According to HSE06 (relaxed in HSE06), missing oxygen atom in a low-density amorphous InGaZnO$_{4}$ network of 5.53 g/cm³ (Fermi level at the conduction band minimum, against ½O2) (remark: a learned potential made the glass; not checked against measurements) has a std. dev. over samples of E$_{f}$ at the most stable site, charge +2 of 0.16 eV and a std. dev. over samples of E$_{f}$ at the most stable site, charge 0 of 0.17 eV.